DFT results

- tetragonal Zr4NbRh3 in P4/mmm: r²SCAN volume per atom 18.3 Å³/atom
- Y2Zn15Ga2 in R-3m: r²SCAN Zn–Zn nearest-neighbor distance 2.51 Å, Ga–Ga nearest-neighbor distance 2.54 Å, NN Y–Ga separation 3.03 Å
- orthorhombic AgSc(SeO3)2 in Pnma: r2SCAN shifted to the HSE06 gap energy at which direct absorption first reaches 1 per micrometre 5.47 eV, computed offset of the absorption onset above the band gap 0.27 eV, energy at which direct absorption first reaches 10 per micrometre 5.65 eV, direct absorption coefficient at 589 nm 0.00 per μm, photovoltaic efficiency limit of a 0.5 μm film from direct optical transitions 0.0 %
- orthorhombic SrPuO3 in Imma: r²SCAN effective mass of holes in the b direction 1.7 m_0, hole effective mass along [001] 49 m_0
- orthorhombic YO(NO3) in Pcca: r2SCAN + spin-orbit coupling SOC-induced valence-band spin splitting 0.00 meV, spin-splitting parameter α of the valence band 0.00 eV Å, SOC-induced conduction-band spin splitting 0.00 meV, conduction band spin splitting parameter αc 0.00 eV Å
- cubic LaY7 in Fm-3m: r²SCAN ΔEf 0.07 eV/atom
- tetragonal V2Co9Ga in P4/mmm: r²SCAN elastic tensor component C11 262 GPa, elastic tensor component C12 151 GPa, elastic tensor component C13 197 GPa, elastic tensor component C33 256 GPa, elastic tensor component C44 160 GPa, elastic tensor component C66 149 GPa
- monoclinic Mn(SeO3)2 in P21/c: r2SCAN+U shifted to the HSE06 gap b-axis refractive index at 589 nm 2.15, refractive index at 589 nm approximately along c* 2.15, 589 nm refractive index along an indicatrix axis inclined at 3° to a 2.30